First-principles data

When an As substitutional on Sb (site 1 of 4) in In3Ga2PSb4 (Imm2, no. 44) (1 in 12) is calculated with PET-OMat-S (machine-learned potential), the substitution energy is -0.22 eV.
We ran HSE06 on a Cr substitutional on W in W-Mo compound W4Mo5 (I4/mmm, no. 139) (1 in 12) and found that its substitution energy is 1.41 eV.
We ran HSE06 on an In substitutional on Sr in tetragonal perovskite SrHfO3 (1 in 8) (remark: doubtful: it includes the strain energy of another functional's geometry) and found that its substitution energy is 5.65 eV.
We ran r2SCAN on Ga substituting for Ge (site 2 of 9) in Sn2Ge9Si5 (Cm) (1 in 27) and found that its substitution energy is 0.03 eV.
We ran SevenNet-l3i5 (machine-learned potential) on a Si substitutional on Ge in ytterbium tin germanide (Yb2SnGe2) (P4/mbm, no. 127) (1 in 12) and found that its substitution energy is 0.35 eV.
When a Ni substitutional on Au in Mg-La-Pd-Au compound Mg4La2PdAu (Amm2, no. 38) (1 in 4) is calculated with PET-OMat-S (machine-learned potential), the substitution energy is 1.11 eV.
We ran r2SCAN+SOC on a Li substitutional on Pd in Sr-Pd compound Sr2Pd (I4/mmm, no. 139) (1 in 9) (remark: doubtful: it includes the strain energy of another functional's geometry) and found that its substitution energy is 1.45 eV.
When a Cr substitutional on In in indium nitride (InN) (F-43m, no. 216) (1 in 16) is calculated with PBEsol, the substitution energy is -0.25 eV.
When an In substitutional on Ga (4-fold site) in strontium gold gallium germanide (Sr2Au4Ga3Ge) (C222, no. 21) (1 in 9) is calculated with r2SCAN, the substitution energy is 0.08 eV.
When a Cl substitutional on Te in CuAlSeTe (Cc, no. 9) (1 in 8) is calculated with PBEsol (remark: doubtful), the substitution energy is 0.72 eV.
We ran MACE-MPA-0+D3(BJ) (machine-learned potential) on Bi substituting for Ge in GeS2 (P42/nmc) (1 in 8) and found that its substitution energy is 0.93 eV.
When a Ga substitutional on Zn (next to 1 Se and 3 Te) in Zn2SeTe (P3m1, no. 156) (1 in 18) is calculated with PBEsol (remark: doubtful), the substitution energy is 0.99 eV.
We ran r2SCAN+SOC on a Pb substitutional on Si (site 1 of 2) in SnSiGe2 (P-4m2, no. 115) (1 in 8) (remark: doubtful: it includes the strain energy of another functional's geometry) and found that its substitution energy is 0.49 eV.
We ran r2SCAN on a Te substitutional on S (site 2 of 3) in Cu2ZnSnS3Se (P1, no. 1) (1 in 12) and found that its substitution energy is 0.93 eV.
We ran HSE06 on a Se substitutional on Sb (8-fold site) in barium tin zinc antimonide (BaSnZnSb2) (Cc, no. 9) (1 in 12) and found that its substitution energy is -0.56 eV.
When an Ag substitutional on Zn in Ir-Zn compound Ir3Zn (I4/mmm, no. 139) (1 in 8) is calculated with PET-OMAD-S (machine-learned potential), the substitution energy is 1.60 eV.